Calculated properties

At the r2SCAN + T-matrix and Boltzmann transport level, a gold interstitial defect (Auᵢ) in 4H-CSi (4H polytype, +1 charge state, defect concentration 1×10²⁰ cm⁻³, free-carrier scattering neglected) (remark: this method missed its lab check on dopants that give free carriers; the defect's scattering is probably a little low; rough, as a distortion around the defect is nearly unstable; its structure depends on the supercell's size) shows a lattice thermal conductivity at 300 K (perpendicular to c) of 101 W/(m K) and a lattice thermal conductivity at 300 K (along c) of 95.1 W/(m K).